HSE06 run on 4H-SiC (P63mc), interstitial P (remark: the guest may have taken a host atom's site) finished: shortest P–C bond length, q = +5 = 1.75 angstrom